Simulation summary

crystal; space group; system; theory; remark; result
Pd7Se2 (001) [P2_1/c] deposited on LaCuOS (001) [P4/nmm]; -; -; r2SCAN+rVV10; this method failed a lab check: work of separation; work of separation 2.19 J/m²
Mn2Au (103) [I4/mmm] contact to MgSe2 (100) [Pa-3], lattice match 2; -; -; r2SCAN+rVV10 with HSE06 band edges; this method failed a lab check: a barrier's change between two metals on one substrate; "φBn 2.37 eV; φBp 0.290 eV"
CdSe (10-10) [P6_3mc] deposited on Rb2TeCl6 (111) [Fm-3m]; -; -; r2SCAN+rVV10; -; "work of separation 0.226 J/m²; closest atomic contact across the interface 2.85 Å; interface dipole potential 0.987 eV"
Cu (110) [Fm-3m] deposited on Na3OCl (110) [Pm-3m]; -; -; r2SCAN+rVV10; this method failed a lab check: work of separation; work of separation 1.12 J/m²
Fm-3m CsH(100) on P4mm PbTiO3(100); -; -; r2SCAN+rVV10; -; "work of separation 1.30 J/m²; closest atomic contact across the interface 1.86 Å; interface dipole potential -1.78 eV"
ErMg (110) [Pm-3m] deposited on GeS (001) [Pnma]; -; -; r2SCAN+rVV10; -; "closest atomic contact across the interface 2.43 Å; interface dipole potential -0.867 eV"
I4/mmm In(101) on Pnma BeAl2O4(100), fit 3; -; -; r2SCAN+rVV10 with HSE06 band edges; this method failed a lab check: a barrier's change between two metals on one substrate; "φBn 4.38 eV; φBp 4.02 eV"
Pt (111) [Fm-3m] contact to InGaAs2 (100) [P-4m2] [zincblende (110)], lattice match 4; -; -; r2SCAN+rVV10 with HSE06 band edges; this method failed a lab check: a barrier's change between two metals on one substrate; "φBn -0.280 eV; φBp 0.839 eV"
SrGeO3/Pb0.5Sr0.5TiO3 interface grown on SrTiO3(001); -; -; a dielectric-dependent hybrid+SOC; this method failed a lab check: barrier for electrons; Ec(Sr0.5Pb0.5TiO3) - Ec(SrGeO3) 1.39 eV
MoO2 (100) [P4_2/mnm] deposited on TaRu (110) [P4/mmm], lattice match 3; -; -; r2SCAN+rVV10; -; "work of separation 3.22 J/m²; closest atomic contact across the interface 1.90 Å; work function of MoO2 minus that of TaRu 1.52 eV"
Rb2TeCl6 (100) [Fm-3m] deposited on HfGeO4 (001) [I4_1/a]; -; -; r2SCAN+rVV10; -; "work of separation 0.278 J/m²; closest atomic contact across the interface 2.92 Å; interface dipole potential -1.48 eV"
molybdenum iron boride (Mo4FeB3); No. 140; (310) face; r2SCAN meta-GGA; -; surface formation energy 3.35 J/m²
Zr5Te6 (11-20) [P-3m1] deposited on AuZn (100) [Pm-3m]; -; -; r2SCAN+rVV10; -; "work of separation 1.95 J/m²; closest atomic contact across the interface 2.71 Å; work function of Zr5Te6 minus that of AuZn -1.23 eV"
1L-WSSe/1L-SiH; -; -; HSE06 with r2SCAN's spin-orbit shift; -; "computed band gap Eg of SiH 2.91 eV; computed band gap Eg of WSSe 1.90 eV"
Os3Ni/a-HfSiO4 stack; -; -; r2SCAN with HSE06 band edges; "a learned potential made the glass; doubtful"; φBp 4.12 eV
HfO2 (110) [Fm-3m] deposited on ZnSe (110) [F-43m]; -; -; r2SCAN+rVV10; -; "work of separation 0.662 J/m²; closest atomic contact across the interface 1.89 Å; interface dipole potential -0.899 eV"
intermetallic LiCo3Ga4; No. 47; -; r2SCAN meta-GGA; -; "ρ 7.92 g cm⁻³; energy above the convex hull of competing phases 57 meV per atom; cohesion energy 3.57 eV/atom; density of states at the Fermi energy 0.34 per eV per atom"
Cd0.8125Zn0.1875Se/Zn0.125Cd0.5Mg0.375S0.4375Se0.5625 interface grown on Zn0.25Cd0.75Se(001); -; -; HSE06+SOC; -; "Ec(Zn0.125Cd0.5Mg0.375S0.4375Se0.5625) - Ec(Zn0.1875Cd0.8125Se) 0.452 eV; Ev(Zn0.1875Cd0.8125Se) - Ev(Zn0.125Cd0.5Mg0.375S0.4375Se0.5625) 0.400 eV; computed band gap Eg of Cd0.8125Zn0.1875Se 1.49 eV; computed band gap Eg of Zn0.125Cd0.5Mg0.375S0.4375Se0.5625 2.34 eV"
OsP2 (101) [Pnnm] deposited on GaAs (100) [F-43m]; -; -; r2SCAN+rVV10; -; closest atomic contact across the interface 2.22 Å
NbN (100) [Fm-3m] deposited on In2O3 (100) [Ia-3]; -; -; r2SCAN+rVV10; -; "closest atomic contact across the interface 1.80 Å; interface dipole potential -2.61 eV"
Pt2Si (112) [I4/mmm] contact to ZnAl2S4 (110) [Fd-3m]; -; -; r2SCAN+rVV10 with HSE06 band edges; this method failed a lab check: a barrier's change between two metals on one substrate; "φBn 1.27 eV; φBp 2.14 eV"
PbS (100) [Fm-3m] covered by SrCaGe (100) [Pnma]; -; -; r2SCAN+rVV10 with HSE06 band edges; -; "Ev(SrCaGe) - Ev(PbS) 0.636 eV; Ec(SrCaGe) - Ec(PbS) 1.05 eV"
GaP (110) [F-43m] covered by BAs (110) [F-43m]; -; -; r2SCAN+rVV10 with HSE06 band edges; -; "Ev(BAs) - Ev(GaP) 0.814 eV; Ec(BAs) - Ec(GaP) 0.355 eV"
Ag (111) [Fm-3m] deposited on V2GaC (0001) [P6_3/mmc], lattice match 2; -; -; r2SCAN+rVV10; -; "work of separation 3.10 J/m²; closest atomic contact across the interface 2.60 Å; work function of Ag minus that of V2GaC -0.404 eV"
ZnS (110) [F-43m] deposited on ScNiSb (110) [F-43m]; -; -; r2SCAN+rVV10; -; "work of separation 1.12 J/m²; closest atomic contact across the interface 2.30 Å; interface dipole potential 0.556 eV"
Tm2O3 (110) [Ia-3] deposited on ZnS (110) [F-43m]; -; -; r2SCAN+rVV10; -; "work of separation 1.49 J/m²; closest atomic contact across the interface 1.94 Å; interface dipole potential -2.43 eV"
Pd2Si/AlGaSb2 (110) contact; -; -; r2SCAN meta-GGA; -; areal energy density of the interface 0.497 J/m²
Pd (100) [Fm-3m] contact to WO3 (001) [P4/nmm]; -; -; r2SCAN+rVV10 with HSE06 band edges; this method failed a lab check: a barrier's change between two metals on one substrate; "φBn -0.343 eV; φBp 2.01 eV"
P-3m1 MgCl2(0001) on Fd-3m Ge(111); -; -; r2SCAN+rVV10 with HSE06 band edges; -; "Ev(MgCl2) - Ev(Ge) -4.34 eV; Ec(MgCl2) - Ec(Ge) 1.99 eV"
Cs2TeBr6 (111) [Fm-3m] deposited on CaCd2As2 (0001) [P-3m1]; -; -; r2SCAN+rVV10; -; "work of separation 0.389 J/m²; closest atomic contact across the interface 3.02 Å; interface dipole potential -0.429 eV"
Li3NbO4 (110) [I-43m] deposited on BaSiO3 (001) [P2_12_12_1]; -; -; r2SCAN+rVV10; -; "work of separation 0.879 J/m²; closest atomic contact across the interface 1.81 Å; interface dipole potential 0.847 eV"
NaTmS2 (0001) [R-3m] deposited on YCuO2 (10-10) [P6_3/mmc]; -; -; r2SCAN+rVV10; -; "work of separation 0.376 J/m²; closest atomic contact across the interface 2.24 Å; interface dipole potential -0.528 eV"